Calculated properties

Task: estimate the r²SCAN result for RhPd2Zn3Ga3 (P-62m, hexagonal).
Answer: elastic shear modulus 31.2 GPa, elastic modulus 86.2 GPa, Poisson ratio (ν) 0.38, crystal density 9.07 g cm⁻³, incompressibility K 110 GPa and elastic anisotropy (universal index) 1.2

Q: What does r2SCAN+U give for Ba2NiPtO6 (Fm-3m, cubic)?
A: The minimum Pt–O interatomic distance is 1.96 Å, the minimum Ni–O interatomic distance is 2.07 Å and the minimum Ba–O interatomic distance is 2.85 Å.

Task: estimate the r²SCAN result for Pd5AgAs2 (Immm, orthorhombic).
Answer: minimum Pd–As interatomic distance 2.43 Å and minimum Pd–Ag interatomic distance 2.87 Å

Q: What does r²SCAN give for LaMg4Pd (Pmma, orthorhombic)?
A: The Fermi-level density of states is 0.71 per eV per atom.

Q: What does r²SCAN give for Gd5Ir2 (C2/c)?
A: The mean net atomic charge of Gd from Bader analysis is 1.06 e and the mean net atomic charge of Ir from Bader analysis is -2.66 e.

Task: estimate the HSE result for Na2USnCl8 (P2/m, monoclinic).
Answer: largest absolute integrated magnetization in any U atomic sphere 1.87 μ_B

Q: What does r²SCAN give for La3Au4Ga4 (Immm)?
A: The formation energy per atom is -0.81 eV atom⁻¹.

Task: estimate the r2SCAN+U shifted to the HSE06 gap result for BaAg2MnV2O8 (P-3, trigonal).
Answer: refractive index n (λ → ∞) 2.15, ε_inf 4.62, RI at 589 nm 2.24, static electronic birefringence 0.025, 589 nm birefringence 0.012 and ν_d 17

Q: What does r2SCAN+rVV10 give for C14H8Cl2N2O (P-1, triclinic)?
A: The electron effective mass in a direction tilted 7 degrees from the c axis is 2.5 m0, the effective electron mass at 9° to the a* axis is 4.8 m0 and the effective electron mass at 5° to the b* axis is 15 m0.

Q: What does r²SCAN give for Ag2SiS3 (Cc, monoclinic)?
A: The Ag 4d orbital occupancy per atom is 9.9, the mean energy of the filled silver 4d states measured from the valence band edge is -3.01 eV, the Si 3p orbital occupancy per atom is 2.2, the S 3p orbital occupancy per atom is 4.8 and the mean energy of the filled sulfur 3p states measured from the valence band edge is -3.31 eV.

Task: estimate the r²SCAN result for CaMgCu2 (R-3m, rhombohedral).
Answer: K_0 44 GPa

Q: What does r²SCAN give for Ni3Ir (C2/m, monoclinic)?
A: The J_s is 0.69 T and the spin polarization at the Fermi level is -48 %.